an O vacancy plus added SH near the interface between amorphous Al2O3 and the amorphous InGaZnO4 beneath it (d_int = 0.2 Å (in a-InGaZnO4, from interface #1)) was studied in r2SCAN (remark: one site in one model; a lower structure may be missing; the passivant doesn't stay bonded at the defect; an unsure charge correction; not checked against measurements), where its passivation reaction energy (negative if exothermic) exchanging atoms with orthorhombic S8 and H2 molecules (Fermi level at mid-gap of amorphous InGaZnO4) equals -1.09 eV and its passivation reaction energy (negative if exothermic) from H2S, releasing 1/2 H2 (Fermi level at mid-gap of amorphous InGaZnO4) equals -0.81 eV.
Within r2SCAN, a Si dangling bond (backed by three C) with added SH near the interface of SiO2 on the polar faces of 4H-SiC (model 3) (d = 0.7 Å into 4H-SiC, interface 1: SiO2/Si-face 4H-SiC(0001)) (remark: one site in one model; the site was built around H, so may be tight; a lower structure may be missing; its depth differs with its charge; not checked against measurements) is found to have a passivation reaction energy (negative if exothermic) exchanging atoms with orthorhombic S8 and H2 molecules (Fermi level at mid-gap of 4H-SiC) of -2.04 eV and a passivation reaction energy (negative if exothermic) from H2S, releasing 1/2 H2 (Fermi level at mid-gap of 4H-SiC) of -1.76 eV.
an As dangling bond (backed by two Ga and one Al) with added SH near the interface of Al2O3 on As-terminated GaAs(001) (in GaAs, 1.0 Å from the lower As-terminated GaAs(001)/Al2O3 interface (no. 2)) was studied in HSE06 (remark: one site in one model; the site was built around H, so may be tight; a lower structure may be missing; the passivant also bonds to other atoms; not checked against measurements), where its passivation reaction energy (negative if exothermic) exchanging atoms with orthorhombic S8 and H2 molecules (Fermi level at mid-gap of GaAs) equals 0.22 eV and its passivation reaction energy (negative if exothermic) from H2S, releasing 1/2 H2 (Fermi level at mid-gap of GaAs) equals 0.65 eV.